{"compound": "Mo at the Cu(111)/bcc Ta(110) coincidence interface", "system": "solute on the most open Cu site, 0.78 nm² per solute atom, 14:10 surface-cell match, 10.2° rotation, Ta strain 3.1% and -2.7%", "method": "DFT-r2SCAN", "remark": "not checked against measurements; an idealized interface, with no sites tried inside the Ta", "segregation energy from a substitutional site in bulk Cu (negative if bound) [eV]": -1.17}
{"compound": "zinc at a Σ = 19 (331)[1-10] symmetrical tilt boundary in an fcc copper bicrystal", "system": "most open Cu substitutional site, solute coverage 1/1.11 nm⁻²", "method": "DFT-r2SCAN", "remark": "this method missed its lab check", "segregation energy from a substitutional site in bulk Cu (negative if bound) [eV]": -0.07}
{"compound": "Si at the Cu(111)/Ta-terminated rock-salt TaN(111) coincidence interface", "system": "solute occupying the most open Cu site, one per 0.72 nm², surface cells matched 13:9, rotated by 13.9°, TaN strained -2.3% and -2.3%", "method": "DFT-r2SCAN", "remark": "not checked against measurements; an idealized interface, with no sites tried inside the TaN; the partner has distorted", "segregation energy from a substitutional site in bulk Cu (negative if bound) [eV]": -0.40}
{"compound": "Ir at the Cu(111)/β-Si3N4(0001) coincidence interface", "system": "1 solute per 0.50 nm², 9:1 surface unit cell match, twist angle 0°, Si3N4 strain -0.3% and -0.3%", "method": "DFT-r2SCAN", "remark": "not checked against measurements; an idealized interface, with no sites tried inside the Si3N4", "segregation energy from a substitutional site in bulk Cu (negative if bound) (most stable site) [eV]": -0.31}
{"compound": "Bi at the coincidence-lattice interface between Cu(111) and Si-terminated 3C-SiC(111)", "system": "1 solute per 0.72 nm², 13:9 surface unit cell match, twist angle 13.9°, SiC strain -1.4% and -1.4%", "method": "DFT-PBEsol", "remark": "not checked against measurements; an idealized interface, with no sites tried inside the SiC", "segregation energy from a substitutional site in bulk Cu (negative if bound) (most stable site) [eV]": -0.53}
{"compound": "Cl solute at the CSL-matched Cu(111)‖W(110) interface", "system": "substitution at the most compressed Cu site, one solute atom every 1.11 nm², surface cells coinciding 10:8, rotation angle 5.3°, W strained -0.3%/-2.3%", "method": "DFT-r2SCAN", "remark": "not checked against measurements; an idealized interface, with no sites tried inside the W", "segregation energy from a substitutional site in bulk Cu (negative if bound) [eV]": -0.05}